{"formula": "diamond cubic Si", "sg": "Fd-3m", "case": "vacancy neighboring arsenic at a substitutional site (V_{Si}–As_{Si}), charge 0, spin 1/2, about Cs symmetry, nucleus: Si with 4 Si at 2.36 Å, 5.91 Å from the atom with the most spin", "xc": "DD-PBE0 on HSE06 geometries", "remark": "the isotropic part lacks core polarization", "Fermi-contact hyperfine coupling a for silicon-29 [MHz]": -11.8, "²⁹Si anisotropic hyperfine parameter b (with A∥ = a + 2b) [MHz]": -1.93}